First-principles data

We ran r2SCAN+rVV10 on the etch step (*O)SiF3 + HF(g) → *OH + SiF4(g) (HF breaking the last Si-O back bond, with a neighbouring group of the surface as the proton's relay; once the site has reacted with 2 HF) on a-SiO2 with a free-OH surface coverage of 1.4 groups/nm² (reacting Si initially has nearest neighbors F at 1.56, 1.57 and 1.58 Å and O at 1.59 Å and loses its bond to the one at 1.59 Å, 1.45 nm² cell) (remark: one patch of a glass that a learned potential made; one site of one small amorphous model; the surface is metastable, as it has a lower form) and found that its zero-point correction to the adsorption energy before reaction is 0.08 eV and its zero-point correction to the reaction energy (from the separated reactants to the separated products) is 0.06 eV.
We ran HSE06 at r2SCAN's lattice on a N–N defect pair (N_i–N_i) in wurtzite gallium nitride (C1-symmetric defect with net charge +1) and found that its mean distance from N to 2 N neighbours (for the other of the defect's two N) is 1.364 Å and its mean distance from N to 2 N neighbours (for one of the defect's two N) is 1.367 Å.
We ran r2SCAN meta-GGA on Cd-site Be (BeCd) in zinc-blende cadmium sulfide (space group F-43m) and found that its Bader charge of the Be atom (defect charge 0) is 1.68 e.
We ran ωB97M-V//ωB97X-D3(BJ) on gaseous Se(NEtMe)2 (name: bis(ethylmethylamido)selenium) and found that its N 2p share of the orbital emptied by vertical ionization is 78 %, its H 1s share of the orbital emptied by vertical ionization is 16 %, its C 2p share of the orbital emptied by vertical ionization is 5 % and its root-mean-square radius of the orbital emptied by vertical ionization is 2.1 Å.
When Sb substituting for P at the In core of a 90° Shockley partial in indium phosphide (space group F-43m) (Burgers vector 1/6⟨112⟩, line along ⟨110⟩, glide plane (111), core structure: glide set, with the double-period reconstruction, one defect per 16.7 Å of line) is calculated with HSE06 on r2SCAN geometries (remark: the same calculation in r2SCAN missed its lab check in Si; the core shifts or is rebuilt, so it depends on the defects' spacing; includes the potential of a charged line, which depends on the cell), the binding energy to the dislocation (positive if they attract, Fermi level 0.82 eV above the valence band) is 0.74 eV and the binding energy to the dislocation (positive if they attract, Fermi level 1.35 eV above the valence band) is 0.56 eV.
We ran harmonic transition-state theory on rev-vdW-DF2 on Ir(CH2CHCH2)(CO)3* dissociation into Ir(CH2CHCH2)(CO)2* and CO* on Ir(100) (remark: this method missed its lab check on barriers; it probably has a faster way to split) and found that its log10 of the forward rate constant in s⁻¹ (200 °C) is 12.3, its log10 of the forward rate constant in s⁻¹ (300 °C) is 12.4, its log10 of the forward rate constant in s⁻¹ (400 °C) is 12.5, its log10 of the backward rate constant in s⁻¹ (300 °C, per site at unit coverages) is 7.5 and its log10 of the reaction probability per collision from the gas (300 °C) is 0.0.
When Ba/Nb-codoped Hf0.5Zr0.5O2 in the antipolar Pbca phase, 6.25 cation% Ba and 12.5 cation% Nb (zero stress, one Hf13Zr13Nb4Ba2O64 special quasirandom structure (SQS)) is calculated with r2SCAN+rVV10 (remark: not checked against measurements), the shortest edge of the pseudocubic cell is 5.042 Å, the middle edge of the pseudocubic cell is 5.100 Å and the longest edge of the pseudocubic cell is 5.274 Å.
When Ge at the fcc Cu Σ17(410)[001] symmetric tilt grain boundary (solute concentration at the boundary of 1 atom/0.79 nm²) is calculated with r2SCAN meta-GGA (remark: this method missed its lab check), the segregation energy from a substitutional site in bulk Cu (negative if bound) (most stable site) is -0.38 eV.
When Ca on Al's site next to F on O's site in alpha-Al2O3 (space group R-3c) (charge -2, atom: Al with 1 F at 1.79 Å and 5 O at 1.89 to 2.02 Å, 1.8 Å from the defect) is calculated with HSE06 ΔSCF on r2SCAN geometries (remark: such values missed their lab check, which had only other elements), the core-level Al 2p binding-energy shift (relative to the perfect crystal) is -1.07 eV.
When an O atom (bonded to 2 Ga and 1 Zn; 2.77 Å from the defect) at an O vacancy (charge 0; the missing O was bonded to 1 Ga and 3 Zn; nearest metals Zn at 1.4 Å, Ga at 1.7 Å, Zn at 2.5 Å, Zn at 2.7 Å and Zn at 2.8 Å) in amorphous gallium-zinc oxide (1:2 Ga:Zn) is calculated with r2SCAN meta-GGA (remark: such values missed their lab check; a learned potential made the glass), the quadrupole coupling C_Q of ¹⁷O is 4.03 MHz and the field-gradient asymmetry η is 0.64.
We ran ωB97X-D3(BJ) on the gas-phase ligand exchange Ni(CH2CHCH2)Cp + Al(N(CH3)2)3 → Ni(N(CH3)2)Cp + Al(CH2CHCH2)(N(CH3)2)2 and found that its reaction entropy at 298 K and 1 bar is 55.8 J/(mol K) and its zero-point contribution to the reaction enthalpy is -6.4 kJ/mol.
We ran RPBE//rev-vdW-DF2 on the reaction SiH3Cl* → SiH2Cl* + H* on Si-terminated tetragonal MoSi2(112) precovered with 3.6 (Cp) per nm² (simulation cell of 1.65 nm² in the surface plane) (remark: the layer rearranges into a higher form than its reference, and a lower one may exist; the search may have missed a lower arrangement of the layer; the clean surface's cell may differ in width; it binds differently on the clean surface) and found that its energy of the transition state less that on the clean surface, both relative to the gas is 1.13 eV.
We ran rev-vdW-DF2//r2SCAN+rVV10 on the reaction O-H* + AlMe2Cl → O-AlMeCl* + CH4 (first ligand exchange) on amorphous HfO2 with 6.7 OH per nm² (1.19 nm² cell) (remark: not checked against measurements; includes a rearrangement of the surface; one patch of a glass that a learned potential made; other bonds change too) and found that its adsorption energy before reaction (negative if bound) is -2.01 eV.
We ran dielectric-dependent range-separated hybrid r2SCAN on Nb substituting for W next to F substituting for Se in free-standing single-layer 2H-WSe2 and found that its most stable charge with Fermi level in mid gap is 0.00 e, its highest stable charge is 0.00 e and its lowest stable charge is -1 e.
When a Ga–Si defect pair (GaIn–SiIn) in bixbyite indium oxide (ground-state configuration in each charge state) is calculated with HSE06 hybrid DFT (remark: not checked against measurements), the relaxation volume (charge +1, Fermi level at the valence band top) is -16.8 Å³, the relaxation volume (charge +1, Fermi level at the conduction band bottom) is -10.9 Å³, the slope of the formation energy with tensile biaxial strain in the (001) plane (charge +1, Fermi level at the valence band top, minimum over orientations) is 108 meV/%, the slope of the formation energy with tensile biaxial strain in the (001) plane (charge +1, Fermi level at the valence band top, maximum over orientations) is 234 meV/%, the slope of the formation energy with tensile strain under uniaxial stress along [110] (charge +1, Fermi level at the valence band top, minimum over orientations) is -31 meV/% and the slope of the formation energy with tensile strain under uniaxial stress along [110] (charge +1, Fermi level at the valence band top, maximum over orientations) is 104 meV/%.
We ran ωB97M-V/SMD//B3LYP-D4 on H3PO4-mediated Ge–O cleavage of Ge(OH)3-OSiH3 in water (cluster model for the oxide of SiGe) (no further explicit waters, etchant at 1 mol/L, associative path) (remark: this method missed its lab check) and found that its gas-phase electronic part of the Gibbs energy barrier at 25 °C is -87.9 kJ/mol, its continuum solvation part of the Gibbs energy barrier at 25 °C is 73.9 kJ/mol, its zero-point part of the Gibbs energy barrier at 25 °C is 0.8 kJ/mol, its thermal enthalpy part of the Gibbs energy barrier at 25 °C is -3.3 kJ/mol and its entropic (-TΔS) part of the Gibbs energy barrier at 25 °C is 60.6 kJ/mol.